First-principles data

CaF2 (space group Fm-3m), Co on Ca's site by HSE06 hybrid DFT (remark: this charge state isn't settled) → distance from the Co atom to its nearest neighbour, F (charge -3) 2.51 Å, displacement of the Co atom from the lattice site (charge -3) 1.03 Å